Simulation summary

orthorhombic LuGdO₃ (space group Pnma, No. 62) by r²SCAN => quadrupole coupling size (Lu) 982 MHz, highest NQR line (Lu) 205 MHz
KLaSi(CN2)4 (space group P21212) by r²SCAN => quadrupole coupling size (La) 23.3 MHz, highest NQR line (La) 4.77 MHz, field gradient Vzz (Si) -1.07 ×10²¹ V/m², field gradient's asymmetry (Si) 0.37
orthorhombic ordered Rb₀.₅K₀.₅AgBr₂ (space group I222, No. 23) by r²SCAN+rVV10 => quadrupole coupling size (K) 1.05 MHz, highest NQR line (K) 0.559 MHz, field gradient Vzz (Ag) -15.0 ×10²¹ V/m², field gradient's asymmetry (Ag) 0.37, field gradient Vzz (Br) 23.7 ×10²¹ V/m², field gradient's asymmetry (Br) 0.12
rhombohedral KZn₂BO₃Br₂ (space group R32, No. 155) by r²SCAN => quadrupole coupling size (Br) 151 MHz, highest NQR line (Br) 75.3 MHz
HfTaSe4 (space group C2/m) by r²SCAN+rVV10 => quadrupole coupling size (Ta) 1077 MHz, highest NQR line (Ta) 227 MHz
hexagonal CuPdLa₂Ge₂ (space group P-6m2, No. 187) by r²SCAN => quadrupole coupling size (Pd) 190 MHz, highest NQR line (Pd) 57.0 MHz, field gradient Vzz (Cu) 6.56 ×10²¹ V/m², field gradient's asymmetry (Cu) 0.00, quadrupole coupling size (Cu) 34.9 MHz, highest NQR line (Cu) 17.5 MHz
rhombohedral Ba₃RhB₃O₉ (space group R-3, No. 148) by r²SCAN => quadrupole coupling size (B) 2.67 MHz, highest NQR line (B) 1.34 MHz
tetragonal Ir₃MnCa₂Ge₄ (space group P-4m2, No. 115) by r²SCAN => quadrupole coupling size (Mn) 19.3 MHz, highest NQR line (Mn) 5.75 MHz
orthorhombic PuBa₂CsO₅ (space group Immm, No. 71) by r²SCAN+U => quadrupole coupling size (Ba) 52.3 MHz, highest NQR line (Ba) 26.9 MHz
tetragonal TaTi₂Mg (space group P4/mmm, No. 123) by r²SCAN => quadrupole coupling size (Ti) 11.7 MHz, highest NQR line (Ti) 2.50 MHz, field gradient Vzz (Ta) 21.4 ×10²¹ V/m², field gradient's asymmetry (Ta) 0.00, quadrupole coupling size (Ta) 1644 MHz, highest NQR line (Ta) 352 MHz
cubic Ba₂EuCmO₆ (space group Fm-3m, No. 225) by r²SCAN => quadrupole coupling size (O) 2.59 MHz, highest NQR line (O) 0.777 MHz
ScZr4N5 (space group I4/m) by r²SCAN => quadrupole coupling size (Zr) 2.73 MHz, highest NQR line (Zr) 0.774 MHz
triclinic C₁₀H₆O₂N₂F₆ (space group P-1, No. 2) by r²SCAN+rVV10 => quadrupole coupling size (N) 3.11 MHz, highest NQR line (N) 2.67 MHz
monoclinic InCo₂Br₈ (space group C2/m, No. 12) by r²SCAN+U+rVV10 => quadrupole coupling size (In) 145 MHz, highest NQR line (In) 24.1 MHz
monoclinic Mo₂TiSr₃O₉ (space group C2, No. 5) by r²SCAN+U => quadrupole coupling size (Mo) 4.23 MHz, highest NQR line (Mo) 1.25 MHz
Mn(NH3)2I2 (space group C2/m) by r²SCAN+U+rVV10 => quadrupole coupling size (N) 2.76 MHz, highest NQR line (N) 2.09 MHz, field gradient Vzz (I) -14.1 ×10²¹ V/m², field gradient's asymmetry (I) 0.18, quadrupole coupling size (I) 235 MHz, highest NQR line (I) 70.0 MHz